Simulation summary

Calculations on the (11-20) face of rhombohedral NiCo (R-3m) (3.7 Å film) with PET-OMat-S (machine-learned potential) yield a surface energy of 2.45 J/m2. Calculations on Zn5SSe2Te2 (Imm2) with r2SCAN yield a lattice constant a of 4.108 Å, a lattice constant b of 4.109 Å and a lattice constant c of 28.77 Å. With PBE, we obtain for antimony at the zirconium position in tetragonal ordered Hf0.5Zr0.5O2 (P-4m2) (1 in 4) a computed widest gap near the Fermi level of 1.992 eV and a computed gap between filled and empty levels of 0.243 eV. With PBE, we obtain for the (111) face of face-centered cubic Co (8.1 Å film) a mean distance to the nearest neighbour of 2.426 Å, a distance between the film's outermost nuclei of 6.003 Å and a shortest distance between two atoms of 2.426 Å.